First-principles data

At the PBEsol on HSE06 geometries level, the Mg_Hf-Li_i complex in monoclinic HfO2 (charge 0, spin 1/2, about C1 symmetry, nucleus: Hf with 7 O at 2.03 to 2.23 Å, 2.18 Å from the atom with the most spin) (remark: this charge is never the stable one; the isotropic part lacks core polarization) shows an isotropic ¹⁷⁷Hf hyperfine coupling a of -12.7 MHz and an axial ¹⁷⁷Hf hyperfine coupling b (A∥ = a + 2b) of -0.40 MHz.